Compound	Functional	r_W–S (new bond in product 1) [Å]	Mayer bond order of the new W-S bond in the first product	q_Hirshfeld(W) in product 1 [e]	H-Cl distance (new bond, second product) [Å]	Second-product Mayer bond order for the newly created H–Cl bond
homogeneous gas-phase protolytic reaction between WOCl₄ and CH₃SH producing WO(CH₃S)Cl₃ and HCl	ωB97X-D3(BJ)	2.30	1.34	0.63	1.28	0.99